DFT results

formula  space group  system  theory  remark  result
PtRhSr2N  P4/mmm, tetragonal  C_N center, on 1 of 6 sublattice sites  HSE06  -  density of states within about 0.4 eV of the Fermi level 0.264 states/eV per atom
AlZr3S  Cmcm, orthorhombic  -  AM05  -  density of states within about 0.4 eV of the Fermi level 0.698 states/eV per atom
Al5GaAg  P4/mmm, tetragonal  neutral v_Ag center, 28-atom simulation cell  HSE06  -  density of states within about 0.4 eV of the Fermi level 0.357 states/eV per atom
AuPdTi6  Pm-3, cubic  neutral v_Ti center, 32-atom simulation cell  HSEsol  -  density of states within about 0.4 eV of the Fermi level 0.795 states/eV per atom
Cr4W  I4/m, tetragonal  neutral H_i center, 25-atom simulation cell  SCAN  -  density of states within about 0.4 eV of the Fermi level 0.666 states/eV per atom
CoFe14Ge  Cmmm, orthorhombic  neutral v_Fe center (site 1 of 6), 32-atom simulation cell  PBEsol  -  density of states within about 0.4 eV of the Fermi level 0.961 states/eV per atom; spin polarisation near the Fermi level -1.73 %; net spin moment of the cell 63.64 μB; largest spin moment on one atom 2.444 μB
TaN  P-62m, hexagonal  La_Ta center (6-fold site), on 1 of 18 sublattice sites  r2SCAN  -  density of states within about 0.4 eV of the Fermi level 0.132 states/eV per atom
TiAlN2  I-42d  -  LDA  -  density of states within about 0.4 eV of the Fermi level 0.517 states/eV per atom
Ga4Pd2RuCa  R-3m, rhombohedral  Hf_Ca center, on 1 of 4 sublattice sites  HSEsol  -  density of states within about 0.4 eV of the Fermi level 0.274 states/eV per atom
half-Heusler MnPtSn  F-43m  -  r2SCAN  -  density of states within about 0.4 eV of the Fermi level 0.525 states/eV per atom; spin polarisation near the Fermi level -18.48 %; shear modulus (Hill average) 31.74 GPa; Young's modulus (Hill average) 87.20 GPa; elastic constant C11 150.0 GPa; elastic constant C12 97.67 GPa
TaZr3Se8  -  P_Se center (site 4 of 4) in a sheet, dopant: P, 12.5%  HSE03  -  density of states within about 0.4 eV of the Fermi level 0.101 states/eV per atom
AgPd2Se4  I41/amd, tetragonal  In_Ag center, on 1 of 4 sublattice sites  PBEsol  -  density of states within about 0.4 eV of the Fermi level 0.512 states/eV per atom
HfTi5N4  P-1  -  HSE06  -  density of states within about 0.4 eV of the Fermi level 0.384 states/eV per atom
GaZnCu2Y4  R-3m, rhombohedral  neutral Ga_Y center (next to 4 Cu, 1 Ga and 3 Zn), 32-atom simulation cell  HSE06  -  density of states within about 0.4 eV of the Fermi level 0.530 states/eV per atom
Zn2Pd9Mg  P4/mmm, tetragonal  Hg_Zn center, on 1 of 8 sublattice sites  PBEsol  -  density of states within about 0.4 eV of the Fermi level 0.861 states/eV per atom
PdMg5  P4/mmm, tetragonal  -  LDA  -  density of states within about 0.4 eV of the Fermi level 0.382 states/eV per atom
YB6  Pm-3m, cubic  -  r2SCAN  -  density of states within about 0.4 eV of the Fermi level 0.116 states/eV per atom
In6Ag3Sr2  P31m, trigonal  -  HSE06  -  density of states within about 0.4 eV of the Fermi level 0.357 states/eV per atom
VNb2ZrN4  Pmm2, orthorhombic  W_Nb center (site 1 of 2), on 1 of 8 sublattice sites  HSE06  -  density of states within about 0.4 eV of the Fermi level 0.274 states/eV per atom
BaAg3Sn  I4mm  Cd substituting for Ag (5-fold site), 1 in 15  r2SCAN+D3(BJ)  doubtful: the average over energy may be far from the value at the Fermi level itself, and can even change the other way  density of states within about 0.4 eV of the Fermi level 0.384 states/eV per atom
LuWO4  P2/c  Nb substituting for W, 1 in 4  r2SCAN  -  density of states within about 0.4 eV of the Fermi level 0.372 states/eV per atom
V6GeSb  Pm-3, cubic  neutral N_i center, 32-atom simulation cell  HSE06  -  density of states within about 0.4 eV of the Fermi level 0.489 states/eV per atom
A15 Mo3Si  Pm-3n, cubic  -  MS-B86bl  -  density of states within about 0.4 eV of the Fermi level 0.479 states/eV per atom
Mn3Zr2Ge4  Fmmm, orthorhombic  -  r2SCAN  -  density of states within about 0.4 eV of the Fermi level 0.358 states/eV per atom; spin polarisation near the Fermi level 12.18 %; largest spin moment on one atom 2.627 μB
WTi7C6N2  Pm, monoclinic  Hf_Ti center (site 1 of 7), on 1 of 14 sublattice sites  HSE06  -  density of states within about 0.4 eV of the Fermi level 0.236 states/eV per atom
LaMnGe  P4/nmm  Sn substituting for Ge, 1 in 8  r2SCAN  -  density of states within about 0.4 eV of the Fermi level 0.590 states/eV per atom; spin polarisation near the Fermi level -45.47 %; net spin moment of the cell 30.78 μB; largest spin moment on one atom 4.053 μB
Sn4Au3Ba2As  P-4m2, tetragonal  neutral v_Sn center (site 2 of 3), 30-atom simulation cell  SG4  -  density of states within about 0.4 eV of the Fermi level 0.422 states/eV per atom
Ti4CuBi2  C2/c  neutral Ti-on-Bi antisite, 28-atom cell  HSE06  -  density of states within about 0.4 eV of the Fermi level 0.789 states/eV per atom
Nb9Mo7  Pm-3m  -  HSE06  -  density of states within about 0.4 eV of the Fermi level 0.635 states/eV per atom
Nb3In  Pm-3n  -  r2SCAN  -  density of states within about 0.4 eV of the Fermi level 1.265 states/eV per atom
In3AlCu4La3  R3m, rhombohedral  -  PBEsol  -  density of states within about 0.4 eV of the Fermi level 0.514 states/eV per atom; energy of mixing from La3Cu4Al4 and La3Cu4In4 in the I-43m structure 2.524 meV/atom
Ga3Y10As3  P-62m, hexagonal  neutral v_Y center (3-fold site), 32-atom simulation cell  r2SCAN+D3(BJ)  -  density of states within about 0.4 eV of the Fermi level 0.644 states/eV per atom